A sheet of BiSbTe3 (two layers, parallel, Te over Te) was studied in r2SCAN+D4 (remark: doubtful), where its ionization energy equals 5.00 eV.

Within PBE, orthorhombic Ta₄GeSi₇ in Imm2, #44 (remark: doubtful: it includes the strain energy of another functional's geometry) is found to have a heat of formation of -0.36 eV per atom.

Within PBEsol, trigonal In₂Ga₄AsPSb₄ in P3m1, #156 (2 + 2 superlattice) is found to have a heat of formation of -0.13 eV per atom.

A two-dimensional (2D) nanosheet of tungsten disulfide (WS₂) (two layers, parallel, S over a hollow) was studied in r2SCAN+rVV10, where its unit-cell edge length a equals 3.174 Å, its mean nearest-neighbor separation equals 2.408 Å, its thickness excluding van der Waals radii equals 9.403 Å and its center-to-center interlayer distance equals 6.277 Å.

orthorhombic Mo₂Ni₂Cu₂AlIr in Pmmm, #47 (1 + 1 superlattice) was studied in PBEsol, where its average distance d_avg from Ir to the 12 nearest atoms equals 2.617 Å.

hexagonal platinum (Pt) in P6₃/mmc, #194 was studied in PBE, where its calculated band-gap energy equals 0.00 eV. Experimentally, Pt (Fm-3m) has a band gap of 0 eV (a metal, no gap).

Within rev-vdW-DF2, a two-dimensional (2D) nanosheet of molybdenum ditelluride (MoTe₂) is found to have a heat of formation of -0.17 eV per atom.

Within r2SCAN, tetragonal thorium nitride bromide (ThNBr) in P4/nmm, #129 is found to have a cell volume per atom of 22.5 Å³ per atom.

Within PET-OMat-S (machine-learned potential), rhombohedral Ir-Ni compound IrNi₃ in R-3m, #166 is found to have a cell volume per atom of 12.1 Å³ per atom.

Within rev-vdW-DF2, a two-dimensional (2D) nanosheet of TaSSe (two layers, parallel, Se over S) is found to have a calculated band-gap energy of 0.00 eV.

Within PBE+D3(BJ), a two-dimensional (2D) nanosheet of InGaSTe (remark: doubtful) is found to have an E_vac − E_CBM of 3.67 eV.

Within PBEsol, tetragonal zinc cadmium telluride ZnCdTe₂ in P-4m2, #115 is found to have a cell volume per atom of 31.0 Å³ per atom.

Within PBEsol+D3(BJ), orthorhombic AlGaPAs in Pmm2, #25 (3 + 3 superlattice) is found to have a calculated band-gap energy of 1.12 eV.

trigonal HfCrCN in P3m1, #156 was studied in r2SCAN (remark: not the ground state; doubtful: it includes the strain energy of another functional's geometry), where its heat of formation equals -0.57 eV per atom.

Within PBE, rhombohedral ZnCdC₂O₆ in R32, #155 (2 + 2 superlattice) (remark: doubtful: it includes the strain energy of another functional's geometry) is found to have a heat of formation of -1.39 eV per atom.

Within BLYP, La2MnCoGe2 in P-4m2 (remark: doubtful: the average over energy may be far from the value at the Fermi level itself, and can even change the other way) is found to have a density of electronic states g(E) within roughly 0.4 eV on either side of the Fermi level of 0.886 states/eV per atom and a spin polarisation near the Fermi level of -23.02 %.

Within rev-vdW-DF2, TiSnS2TeSe in P3m1 (1 + 1 superlattice) is found to have a density of electronic states g(E) within roughly 0.4 eV on either side of the Fermi level of 0.214 states/eV per atom.

A sheet of CdI2 (two layers, turned 180°, I over a deeper I) was studied in HSE06, where its calculated smallest valence-to-conduction band gap at the same k-point equals 3.495 eV.

Within PBE, hexagonal tungsten sulfoselenide (WSeS) in P-6m2, #187 (2 + 2 superlattice) (remark: doubtful) is found to have an electron effective mass of 0.43 m₀.

A two-dimensional (2D) nanosheet of indium monosulfide (InS) (two layers, turned 180°, S over S) was studied in MS2, where its E_vac − E_CBM equals 4.51 eV.

trigonal magnesium mercury telluride MgHgTe₂ in P3m1, #156 was studied in PBE, where its electron effective mass equals 0.05 m₀.

A two-dimensional (2D) nanosheet of SnBiSbTe₄ was studied in r2SCAN (remark: doubtful: it includes the strain energy of another functional's geometry), where its heat of formation equals -0.21 eV per atom.

Within HSE06@PBE, a two-dimensional (2D) nanosheet of lead selenide (PbSe) (two layers, parallel, Pb over Se) (remark: doubtful) is found to have an E_vac − E_CBM of 5.53 eV.

Within MACE-MPA-0 (machine-learned potential), trigonal In₂Al₂PNSb₂ in P3m1, #156 (1 + 1 superlattice) is found to have a C44 of 19.23 GPa, a ν (Hill average) of 0.341, a longitudinal acoustic velocity (polycrystalline average) of 4.343 km s⁻¹, a transverse sound velocity v_t of the polycrystalline aggregate of 2.132 km s⁻¹ and a Debye temperature Θ_D from the average sound velocity of 242.4 K.

A two-dimensional (2D) nanosheet of tungsten diselenide (WSe₂) (two layers, parallel, Se over Se) was studied in PBE+D3(BJ), where its calculated band-gap energy equals 1.44 eV.

Within r2SCAN, monoclinic titanium tungsten vanadium carbide TiW₂VC₂ in Pm, #6 is found to have a cell volume per atom of 12.1 Å³ per atom.

orthorhombic KLaHfTiO₆ in Pmm2, #25 (2 + 2 superlattice) was studied in SevenNet-0+D3(BJ) (machine-learned potential), where its heat of formation equals -3.29 eV per atom.

Within MS2, orthorhombic tin lead sulfide SnPbS₂ in Pmn2₁, #31 (2 + 2 superlattice) is found to have a calculated band-gap energy of 1.10 eV. As measured, SnPbS2 (Pnma) has an optical gap of 1.05 eV.

A two-dimensional (2D) nanosheet of hafnium diselenide (HfSe₂) was studied in LDA, where its E_vac − E_CBM equals 5.88 eV.

Within r2SCAN+D3(BJ), tetragonal silver lithium bismuth antimonide Ag₂Li₄BiSb in P4/mmm, #123 (1 + 1 superlattice) (remark: doubtful: the cells may differ in a second way, such as a distortion that only some of them made, so their differences needn't come from the stated change) is found to have a cell volume per atom of 17.7 Å³ per atom.

Within SevenNet-0 (machine-learned potential), rhombohedral Al₂AsP in R3m, #160 (2 + 2 superlattice) is found to have a bulk modulus B_0 of 79 GPa.

A two-dimensional (2D) nanosheet of Al₂TeSe was studied in PBEsol+D3(BJ) (remark: doubtful: it includes the strain energy of another functional's geometry), where its heat of formation equals -0.29 eV per atom.